crystal & case & functional & remark & result \\
\hline
free-standing HfO2 slab (parent phase: non-polar orthorhombic Pbcn, orientation: (010), cation layers: 8) & indexed on a 4.9 × 5.7 × 5.2 Å cell, bare & LDA on r2SCAN+rVV10 geometries & not checked against measurements & surface energy (mean of both faces) 1.6 J/m²; energy relative to the bulk monoclinic (P21/c) phase 507.8 meV per cation; energy of the crystal that it was cut from relative to the bulk monoclinic (P21/c) phase 184.9 meV per cation; magnitude of the difference between its faces' vacuum levels 0.00 eV \\
slab model of the tetragonal Hf0.5Zr0.5O2 (001) surface (P42/nmc, free-standing, 4 cation layers) & indexed on a 3.6 × 3.6 × 5.2 Å cell, Hf and Zr in alternate planes, bare & PBEsol on r2SCAN+rVV10 geometries & not checked against measurements; it may have no barrier to the lower form; only metastable & surface energy (mean of both faces) 1.4 J/m²; energy relative to the bulk monoclinic (P21/c) phase 658.1 meV per cation; magnitude of the difference between its faces' vacuum levels 0.00 eV \\
freestanding (-111)-oriented monoclinic ZrO2 (P21/c) thin film with a thickness of 5 cation layers & bare & LDA on r2SCAN+rVV10 geometries & not checked against measurements & surface energy (mean of both faces) 1.3 J/m²; energy relative to the bulk monoclinic (P21/c) phase 358.3 meV per cation; magnitude of the difference between its faces' vacuum levels 0.00 eV \\